Computed values

r2SCAN gives the 12 O atoms (those within 4 Å of the defect) at an O vacancy (charge 0; the missing O was bonded to 3 In and 1 Zn; nearest metals In at 1.7 Å, Zn at 2.0 Å, In at 2.5 Å, In at 2.9 Å and In at 2.9 Å) in low-density amorphous structure of InGaZnO4 at 5.53 grams per cubic centimetre (remark: not checked against measurements; a learned potential made the glass) a mean initial-state O 1s core-level shift (CLS) in binding energy vs. the same atoms without the defect of 0.01 eV. r2SCAN gives the 11 O atoms (those within 4 Å of the defect) at an O vacancy (charge 0; the missing O was bonded to 1 In, 1 Ga and 2 Zn; nearest metals Ga at 1.4 Å, Zn at 1.4 Å, In at 2.5 Å, Zn at 2.7 Å and Zn at 3.4 Å) in amorphous In-Ga-Zn oxide (In:Ga:Zn = 1:3:2) (remark: not checked against measurements; a learned potential made the glass) a mean initial-state O 1s core-level shift (CLS) in binding energy vs. the same atoms without the defect of -0.01 eV. r2SCAN predicts that the 10 non-hydroxyl O atoms (those within 4 Å of the defect) at interstitial H (charge +1; as a hydroxyl; nearest metals In at 2.6 Å, In at 2.7 Å, Zn at 2.9 Å, In at 3.2 Å and In at 3.3 Å) in a-In–Ga–Zn–O with cation ratio In:Ga:Zn = 4:2:3 (remark: not checked against measurements; a learned potential made the glass; without the cell's charged background, about 0.2 eV higher per unit of positive charge) has a mean initial-state O 1s core-level shift (CLS) in binding energy vs. the same atoms without the defect of 0.20 eV. r2SCAN gives the 12 non-hydroxyl O atoms (those within 4 Å of the defect) at interstitial H (charge -1; as a hydroxyl; nearest metals Ga at 2.5 Å, Ga at 2.6 Å, Zn at 2.7 Å, Zn at 2.7 Å and Zn at 3.0 Å) in a-In–Ga–Zn–O with cation ratio In:Ga:Zn = 2:1:2 (remark: not checked against measurements; a learned potential made the glass; it may ionize in a larger cell; metals trap two of the electrons, and in HSE06 such forms are almost never as stable as charge +1; includes a lasting rearrangement of the glass; without the cell's charged background, about 0.2 eV higher per unit of positive charge) a mean initial-state O 1s core-level shift (CLS) in binding energy vs. the same atoms without the defect of -0.06 eV. r2SCAN gives the 12 O atoms (those within 4 Å of the defect) at interstitial H (charge -1; as H on metal; nearest metals Ga at 1.7 Å, Ga at 1.7 Å, Ga at 2.8 Å, Ga at 3.1 Å and Zn at 3.3 Å) in a-In–Ga–Zn–O with cation ratio In:Ga:Zn = 2:1:1 (remark: not checked against measurements; a learned potential made the glass; usually not the lowest form at this charge; without the cell's charged background, about 0.2 eV higher per unit of positive charge) a mean initial-state O 1s core-level shift (CLS) in binding energy vs. the same atoms without the defect of -0.01 eV. r2SCAN gives the 14 non-hydroxyl O atoms (those within 4 Å of the defect) at interstitial H (charge +1; as a hydroxyl; nearest metals In at 2.5 Å, In at 2.6 Å, In at 2.8 Å, In at 2.9 Å and In at 2.9 Å) in amorphous In-Ga-Zn oxide (In:Ga:Zn = 10:1:1) (remark: not checked against measurements; a learned potential made the glass; the structure isn't a minimum in HSE06; includes a lasting rearrangement of the glass; without the cell's charged background, about 0.2 eV higher per unit of positive charge) a mean initial-state O 1s core-level shift (CLS) in binding energy vs. the same atoms without the defect of 0.02 eV. r2SCAN gives the 13 O atoms (those within 4 Å of the defect) at interstitial H (charge -1; as H on metal; nearest metals Zn at 1.6 Å, Zn at 1.9 Å, In at 2.9 Å, Zn at 3.0 Å and Zn at 3.0 Å) in amorphous In-Zn-O with In:Zn = 1:3 (remark: not checked against measurements; a learned potential made the glass; usually not the lowest form at this charge; without the cell's charged background, about 0.2 eV higher per unit of positive charge) a mean initial-state O 1s core-level shift (CLS) in binding energy vs. the same atoms without the defect of -0.04 eV. r2SCAN predicts that the 98 O atoms in amorphous In-Ga-Zn oxide (In:Ga:Zn = 2:2:1) (defect-free, quenched sample 5) (remark: not checked against measurements; a learned potential made the glass) has an average initial-state O 1s binding energy shift of the 3 atoms bonded to 2 In and 2 Zn, relative to the average over all O atoms of -0.07 eV, an initial-state ΔBE(O 1s), avg. of the 3 atoms bonded to 3 In vs. avg. of all O of -0.32 eV, an average initial-state O 1s binding energy shift of the 6 atoms bonded to 3 In and 1 Ga, relative to the average over all O atoms of 0.02 eV, an average initial-state O 1s binding energy shift of the 4 atoms bonded to 3 In and 1 Zn, relative to the average over all O atoms of 0.14 eV, an average initial-state O 1s binding energy shift of the 14 atoms bonded to 1 In and 2 Ga, relative to the average over all O atoms of 0.07 eV and an average O 1s binding energy of the 5 atoms bound to 1 In, 2 Ga and 1 Zn relative to that of all O atoms (initial-state approximation) of 0.33 eV. r2SCAN gives the 13 non-hydroxyl O atoms (those within 4 Å of the defect) at interstitial H (charge -1; as a hydroxyl; nearest metals Zn at 2.3 Å, Zn at 2.4 Å, Ga at 2.6 Å, Ga at 2.6 Å and Ga at 2.9 Å) in amorphous Ga-Zn-O with Ga:Zn = 1:2 (remark: not checked against measurements; a learned potential made the glass; metals trap two of the electrons, and in HSE06 such forms are almost never as stable as charge +1; without the cell's charged background, about 0.2 eV higher per unit of positive charge) a mean initial-state O 1s core-level shift (CLS) in binding energy vs. the same atoms without the defect of -0.15 eV. r2SCAN gives the 14 O atoms (those within 4 Å of the defect) at an O vacancy holding one H (charge +1; as H on metal; the missing O was bonded to 4 In; nearest metals In at 2.2 Å, In at 2.3 Å, In at 2.4 Å, In at 2.5 Å and In at 3.7 Å) in amorphous In-Ga oxide (In:Ga = 1:1) (remark: not checked against measurements; a learned potential made the glass; without the cell's charged background, about 0.2 eV higher per unit of positive charge) a mean initial-state O 1s core-level shift (CLS) in binding energy vs. the same atoms without the defect of 0.08 eV.